{"formula": "CuAsSe2", "case": "(100)-oriented film, film thickness ~8 Å, plane indexed on the ordered lattice, Sb replacing the outermost As atoms", "xc": "HISS", "calculated Eg [eV]": 1.05}
{"formula": "Sr2InAs2(100) surface", "sg": "Cmc2_1", "case": "d_slab = 8.6 Å", "xc": "HSE06", "calculated Eg [eV]": 0.77}
{"formula": "Rh3Cu(100) surface", "sg": "I4/mmm", "case": "d_slab = 5.6 Å", "xc": "HSE03", "calculated Eg [eV]": 0.00}
{"formula": "BaAlGaO4", "sg": "P6_3", "xc": "HSE06", "calculated Eg [eV]": 5.25}
{"formula": "CaCoPdGe2(100) surface", "sg": "I-4m2", "case": "d_slab = 4.1 Å", "xc": "r²SCAN", "calculated Eg [eV]": 0.00}
{"formula": "SrCuGe", "sg": "P6_3/mmc", "xc": "LDA", "calculated Eg [eV]": 0.00}
{"formula": "Li2ZnSiS4", "sg": "I-4", "xc": "HISS", "calculated Eg [eV]": 4.90, "measured": "Li2ZnSiS4 (orthorhombic): band gap 3.9 eV"}
{"formula": "Pb2HgO2Cl2(110) surface", "sg": "C2/m", "case": "d_slab = 7.3 Å", "xc": "HSE03", "calculated Eg [eV]": 3.82}
{"formula": "In2Ga2B4AsP7", "sg": "P1", "xc": "TASK", "calculated Eg [eV]": 0.87}
{"formula": "Mg6MnGa2", "sg": "P-62m", "xc": "HSE06", "remark": "not the ground state", "calculated Eg [eV]": 0.00}
{"formula": "Cu2AlGaBr8", "sg": "C2", "xc": "r²SCAN", "calculated Eg [eV]": 2.25}
{"formula": "MgPd6Ag5(010) surface", "sg": "Cmmm", "case": "d_slab = 18.0 Å", "xc": "r2SCAN+D3(BJ)-ATM", "calculated Eg [eV]": 0.00}
{"formula": "MnCo3Ga4", "sg": "P4/mmm", "xc": "HSE06", "calculated Eg [eV]": 0.00}
{"formula": "Mg7Sn(100) surface", "sg": "I4/mmm", "case": "d_slab = 8.9 Å", "xc": "HSE06", "calculated Eg [eV]": 0.00}
{"formula": "SrLaAu3(110) surface", "sg": "Cmcm", "case": "d_slab = 7.9 Å", "xc": "vdW-DF3-opt1", "calculated Eg [eV]": 0.00}
{"formula": "Rh2CuAl8(010) surface", "sg": "C2/m", "case": "d_slab = 6.8 Å", "xc": "HSE06", "calculated Eg [eV]": 0.00}